Calculated properties

zircon-type hafnium orthosilicate, P_Si–Ti_Hf center, net charge -3, spin quantum number 1, approx. C1 local symmetry by PBEsol on HSE06 geometries -> spin population summed over all Hf atoms 0.10 electrons, spin population summed over all O atoms 0.27 electrons, spin population summed over all P atoms 0.02 electrons, spin population summed over all Si atoms 0.03 electrons, spin population summed over all Ti atoms 1.58 electrons
Si–Ge bond cleavage in SiH(GeH₃)F-GeH₃ (a cluster model of SiGe) by OH⁻ in aqueous solution, associative pathway, 3 additional explicit waters, etchant concentration 1 mol/L by B3LYP-D4/C-PCM (remark: this method missed its lab check; ωB97M-V's barriers for Ge and SiGe are far above those from measured etch rates) -> Gibbs free energy rise ΔG (25 °C, between the two barrier-defining points of ωB97M-V) 36.7 kJ mol⁻¹
beta-Ga2O3 (C2/m), Ti on Ga's site next to a vacancy of Ga, charge +1, spin 1/2, on the Ga site with 4 O at a mean 1.84 Å and the Ga site with 4 O at a mean 1.84 Å, about C2 symmetry, nucleus: O with 4 Ga at 1.88 to 2.09 Å, 2.79 Å from the atom with the most spin, mean of 2 alike by r2SCAN on HSE06 geometries (remark: the ground state is unsure; may be spin-contaminated; in a test radical the isotropic part was over 25% off the all-electron value) -> Fermi contact hyperfine coupling a_iso of ¹⁷O -3.61 MHz, A_dip(¹⁷O) (A∥ = A_iso + 2A_dip) -4.83 MHz
zinc-blende Ge₀.₅Si₀.₅, Co_Ge defect, ordered structure, neutral charge state with 1 unpaired electron, defect concentration 1×10²⁰ cm⁻³ by HSE06 (partly with r2SCAN force constants) + T-matrix and Boltzmann transport (remark: the same calculation in r2SCAN missed its lab check; leaves out scattering by the defect's spin or reorientation; rough, as its electronic state depends on the k-points; the real, disordered material conducts heat much less well) -> reduction in lattice thermal conductivity at 300 K 75 %, additional thermal resistivity at 300 K 23 m K/kW